Simulation summary

- orthorhombic Cd₂PtO₄ [Pbam, #55]: r2SCAN meta-GGA bulk modulus B0 164 GPa
- Zr5As2Te4 [C2/m]: r2SCAN+rVV10 bulk modulus B0 77 GPa